Simulation summary

CaMn$_3$V$_4$O$_{12}$ (Im$\bar{3}$), chromium at the vanadium position, on 1 of 8 sublattice sites | r2SCAN meta-GGA | electronic density of states near the Fermi level (within about 0.4 eV) 0.279 states/eV per atom | spin polarization near the Fermi level 99.97 % | net magnetic moment of the simulation cell (spin only) 39 Bohr magnetons | maximum site-projected spin moment 3.690 Bohr magnetons